## lanthanum iodide (LaI3) [R-3], 2D form, 2 layers
r2SCAN+D3(BJ) results
average nearest-neighbor distance ⟨d_NN⟩: 3.174 Å
height difference Δz between the highest and lowest atoms: 10.70 Å
average spacing between neighboring layers: 7.072 Å

## HfGeO4 [C2/m]
MACE-MPA-0 (machine-learned potential) results
bulk modulus: 141 GPa
observed: HfGeO4 (I41/a): bulk modulus 242 GPa

## K5Sr2P3 [I4/mmm]
MACE-MPA-0+D3(BJ) (machine-learned potential) results
elastic modulus C44: 15.14 GPa
frequency of the highest optical mode at Γ in the computed cell: 219.9 cm^-1
VRH Poisson's ratio: 0.249
longitudinal wave velocity of the polycrystalline aggregate: 4.270 km/s
v_t (polycrystal): 2.469 km/s
Debye temperature from elastic constants: 259.1 K

## In4AlAs5 [R3m], (11-20) surface, 4.3 Å film
RPBE results
theoretical band-gap energy: 1.8 eV

## HgZnBiBr(11-20) surface [P3m1], 7.0 Å film
DFT-PBE results
surface energy γ: 0.1 J m⁻²

## WMoSTe3 [C2/m], 2D form, 1 layer
DFT (r2SCAN) results
remark: doubtful: it includes the strain energy of another functional's geometry
formation energy from the elements: -0.3 eV per atom

## Al5P3As2 [R3m], Sn on the As site (Sn(As)) (site 1 of 2), 1 in 6
MACE-MPA-0 (machine-learned potential) results
substitution energy: 1.9 eV

## Ti2Ag [I4/mmm], (001) surface, 17.8 Å film
DFT (LDA) results
density of states N(E) averaged over approximately E_F ± 0.2 eV: 1.289 states/eV per atom

## MnSb4 [C2/m], (110) surface, 3.9 Å film
DFT-PBE results
work function φ: 4.3 eV

## LaYO3 [P-3m1], (11-20) surface, 3.8 Å film
DFT (LDA) results
average nearest-neighbor distance ⟨d_NN⟩: 2.149 Å
film thickness measured between the outermost atomic centers: 2.058 Å
shortest interatomic contact: 2.079 Å

## Zn2TeSe [Pmc2_1]
PW91 results
volume per atom: 27 Å^3/atom

## InGaNAs [P3m1]
MACE-MPA-0 (machine-learned potential) results
formation energy from the elements: -0.1 eV per atom

## Ni2In-type MnCoGe(11-20) surface, 4.1 Å film
DFT-PBEsol results
remark: doubtful: it includes the strain energy of another functional's geometry
surface energy γ: 2.0 J m⁻²

## WPt(001) surface [Pmma], 5.0 Å film
DFT (r2SCAN) results
remark: doubtful: it includes the strain energy of another functional's geometry
surface energy γ: 2.2 J m⁻²

## MgCdTeSe [I2_12_12_1]
DFT-PBEsol results
directional harmonic mean hole mass ⟨1/m_h*⟩⁻¹: 0.300 m_0
mixing enthalpy with respect to I-42d MgCdTe2 and I-42d MgCdSe2: 14.51 meV atom⁻¹

## GeSi2 [Cm], neutral vacant Si site (Va(Si)) (site 8 of 8), 36-atom cell
hybrid DFT (HSE06) results
M_tot per cell: 0.000 Bohr magnetons
largest local magnetic moment (spin contribution): 0.000 Bohr magnetons

## RbKBrI(110) surface [P4/mmm], 14.1 Å film
SCAN results
electron affinity: 1.5 eV

## HfZrS2Te2, 2D form
DFT (LDA) results
remark: doubtful
work function φ: 4.9 eV

## TaMoN2 [P-3m1], neutral vacant Mo site (Va(Mo)), 36-atom cell
DFT (r2SCAN) results
average outward relaxation of the first-neighbor shell around the defect: 0.074 Å
largest host-atom relaxation distance: 0.193 Å

## rock-salt titanium nitride(110) surface [Fm-3m], 6.0 Å film
DFT-PBE results
density of states N(E) averaged over approximately E_F ± 0.2 eV: 0.524 states/eV per atom

## MoGeSi [I4mm], neutral vacant Mo site (Va(Mo)), 27-atom cell
DFT-PBEsol results
average outward relaxation of the first-neighbor shell around the defect: -0.019 Å
largest host-atom relaxation distance: 0.100 Å

## B1 calcium selenide(001) surface, 5.9 Å film
PET-MAD-S 1.6 (machine-learned potential) results
surface energy γ: 0.4 J m⁻²

## InGaMgO4(11-20) surface [R3m], 8.4 Å film
DFT (r2SCAN) results
electron affinity: 3.8 eV

## calcium metavanadate (CaV2O6) [C2/m], (110)-oriented surface, 6.9 Å film
PET-MAD-S 1.6 (machine-learned potential) results
surface energy γ: 0.5 J m⁻²

## copper cobalt sulfide (CuCo2S4) [I4_1/amd], Ga on the Cu site (Ga(Cu)), 1 in 4
DFT-PBE results
density of states N(E) averaged over approximately E_F ± 0.4 eV: 0.326 states/eV per atom

## PbSnBi2(11-20) surface [P3m1], 5.1 Å film
DFT-PBE results
average nearest-neighbor distance ⟨d_NN⟩: 3.005 Å
film thickness measured between the outermost atomic centers: 3.358 Å
shortest interatomic contact: 2.938 Å

## pyrite-type HAlO2(001) surface, 7.1 Å film
DFT-PBE results
remark: doubtful: it includes the strain energy of another functional's geometry
surface energy γ: 0.7 J m⁻²
observed: HAlO2 (boehmite, Cmcm): mean surface energy 0.5 J/m² (surface enthalpy)

## Be3ZnS2Te2 [R3m]
DFT (r2SCAN) results
directional harmonic mean hole mass ⟨1/m_h*⟩⁻¹: 0.356 m_0
G_H: 43.84 GPa
polycrystalline Young's modulus (Hill): 108.8 GPa
elastic modulus C11: 133.2 GPa
elastic modulus C12: 41.88 GPa

## Al4AsP3 [P6_3mc]
DFT-PBEsol results
directional harmonic mean hole mass ⟨1/m_h*⟩⁻¹: 0.394 m_0
mixing enthalpy with respect to P63mc AlAs and P63mc AlP: 3.048 meV atom⁻¹

## tetragonal rutile vanadium dioxide(100) surface, 6.8 Å film
DFT-PBEsol results
average nearest-neighbor distance ⟨d_NN⟩: 1.822 Å
film thickness measured between the outermost atomic centers: 6.469 Å
shortest interatomic contact: 1.771 Å

## Pt2GeSi(010) surface [Pmc2_1], 12.0 Å film
MACE-MPA-0 (machine-learned potential) results
surface energy γ: 1.5 J m⁻²

## SnGeSeTe [R3m], (11-20) surface, 6.3 Å film
PET-MAD-S 1.6 (machine-learned potential) results
surface energy γ: 0.4 J m⁻²